First-principles data

With DFT-HSE06, we obtain for Ni incorporated on the Si sublattice (Ni_Si) in sinoite (Si2N2O) (charge +1, spin 5/2, about C1 symmetry, nucleus: Ni with 1 O at 1.75 Å and 3 N at 1.85 to 1.89 Å, part of the defect and with the most spin) a net spin on the atom (in its Voronoi cell) of 1.981 electrons, a net s spin on the atom (in its PAW sphere) of -0.006 electrons, a net p spin on the atom (in its PAW sphere) of 0.028 electrons and a net d spin on the atom (in its PAW sphere) of 1.905 electrons. With PBEsol on HSE06 geometries, we obtain for Mn incorporated on the Sn sublattice (Mn_Sn) in tetragonal rutile SnO2 (charge -1, spin 2, about C2h symmetry, nucleus: Sn with 6 O at 2.00 to 2.08 Å, 3.71 Å from the atom with the most spin, mean of 2 alike) a net spin on the atom (in its Voronoi cell) of 0.003 electrons. Calculations on Al incorporated on the Si sublattice paired with Al incorporated on the Si sublattice (Al_Si–Al_Si) in β-Si3N4 (charge -1, spin 1/2, about Cs symmetry, nucleus: Si with 4 N at 1.69 to 1.75 Å, 4.32 Å from the atom with the most spin, mean of 2 alike) with PBEsol on HSE06 geometries yield a net spin on the atom (in its Voronoi cell) of 0.000 electrons. With DD-PBE0 on HSE06 geometries, we obtain for Te incorporated on the O sublattice (Te_O) in monoclinic HfO2 (charge +1, spin 1/2, on the O site with 3 Hf at a mean 2.08 Å, about C1 symmetry, nucleus: Hf with 6 O at 2.02 to 2.29 Å and 1 Te at 2.68 Å, 2.68 Å from the atom with the most spin) (remark: this charge is never the stable one) a net spin on the atom (in its Voronoi cell) of 0.102 electrons. Calculations on Pt on a lattice site paired with Li at an interstitial site (Pt_Si–Li_i) in Si (charge 0, spin 1/2, about C1 symmetry, nucleus: Si with 4 Si at 2.35 to 2.36 Å, 5.96 Å from the atom with the most spin, mean of 2 alike) with PBEsol on HSE06 geometries (remark: the ground state is unsure) yield a net spin on the atom (in its Voronoi cell) of 0.030 electrons. Calculations on Ga on the As site paired with Si incorporated on the As sublattice (Ga_As–Si_As) in gallium arsenide (GaAs) (charge 0, spin 1/2, about C1 symmetry, nucleus: Ga with 3 Ga at 2.39 to 2.52 Å, part of the defect and with the most spin) with DD-PBE0 on HSE06 geometries (remark: sensitive to the k-mesh) yield a net spin on the atom (in its Voronoi cell) of 0.200 electrons. With DFT-HSE06, we obtain for N incorporated on the O sublattice paired with Na at an interstitial site (N_O–Na_i) in low quartz (SiO2) (charge +1, spin 1/2, about C1 symmetry, nucleus: Si with 3 O at 1.60 to 1.61 Å and 1 N at 1.73 Å, 1.73 Å from the atom with the most spin) a net spin on the atom (in its Voronoi cell) of 0.006 electrons, a net s spin on the atom (in its PAW sphere) of -0.004 electrons, a net p spin on the atom (in its PAW sphere) of -0.006 electrons and a net d spin on the atom (in its PAW sphere) of 0.005 electrons. Calculations on Sc incorporated on the Si sublattice paired with Sc incorporated on the Si sublattice (Sc_Si–Sc_Si) in 4H-SiC (4H polytype, charge -1, spin 1/2, on the quasi-cubic site of Si and the quasi-cubic site of Si, about C1 symmetry, nucleus: C with 4 Si at 1.89 to 1.92 Å, 3.04 Å from the atom with the most spin) with r²SCAN on HSE06 geometries yield a net spin on the atom (in its Voronoi cell) of 0.040 electrons. Calculations on Hf incorporated on the Al sublattice paired with Si incorporated on the Al sublattice (Hf_Al–Si_Al) in aluminum nitride (AlN) (charge +1, spin 1/2, about C1 symmetry, nucleus: Hf with 5 N at 2.02 to 2.76 Å, part of the defect and with the most spin) with PBEsol on HSE06 geometries (remark: sensitive to the k-mesh) yield a net spin on the atom (in its Voronoi cell) of 0.402 electrons. With r²SCAN on HSE06 geometries, we obtain for Te incorporated on the P sublattice paired with a Ga vacancy (Te_P–V_Ga) in gallium phosphide (GaP) (charge +1, spin 3/2, about C3v symmetry, nucleus: P with 4 Ga at 2.36 Å, 3.79 Å from the atom with the most spin, mean of 6 alike) (remark: the ground state is unsure) a net spin on the atom (in its Voronoi cell) of 0.048 electrons. Calculations on Al incorporated on the Zr sublattice paired with Ta incorporated on the Hf sublattice (Al_Zr–Ta_Hf) in ordered Hf0.5Zr0.5O2 [Pc] (polar orthorhombic phase, Hf and Zr in alternate (001) planes, charge -1, spin 1/2, about C1 symmetry, nucleus: Hf with 7 O at 2.09 to 2.32 Å, 3.42 Å from the atom with the most spin) with DFT-HSE06 yield a net spin on the atom (in its Voronoi cell) of 0.008 electrons and a net d spin on the atom (in its PAW sphere) of 0.007 electrons. With r²SCAN on HSE06 geometries, we obtain for Mg on a lattice site paired with O on a lattice site (Mg_C–O_C) in diamond (C) (charge 0, spin 1, about Cs symmetry, nucleus: C with 4 C at 1.53 to 1.55 Å, 2.32 Å from the atom with the most spin, mean of 2 alike) (remark: the ground state is unsure) a net spin on the atom (in its Voronoi cell) of 0.044 electrons.